Calculated properties

ZnGaO(PO₄) (P2₁/c) by r²SCAN => density 4.08 g/cm³, cohesive energy 4.84 eV/atom